First-principles data

Q: What does HSE06 give for Cs2Ce2SnSe6 (space group C2/m)?
A: The calculated least direct gap is 1.15 eV, the calculated band gap with spin-orbit coupling is 0.99 eV and the calculated least direct gap with spin-orbit coupling is 1.00 eV.